Simulation summary

formula & symmetry & case & method & spin density integrated over the atom's Voronoi cell [electrons] \\
\hline
Si & - & N_Si–V_Si complex, charge 0, spin 1/2, about Cs symmetry, nucleus: Si with 4 Si at 2.35 to 2.37 Å, 3.82 Å from the atom with the most spin, mean of 2 alike & DD-PBE0 on HSE06 geometries & 0.037 \\
4H-SiC & P6₃mc & V_Si defect, 4H polytype, charge -1, spin 3/2, on the hexagonal site of Si, about C3v symmetry, nucleus: C with 3 Si at 1.83 Å, with the most spin, mean of 4 alike & r2SCAN on HSE06 geometries & 0.601 \\